Computed values

Ba$_{3}$IrO$_{6}$ (C2/m, #12) was studied in DFT (LDA), where its computed band gap equals 0.00 eV.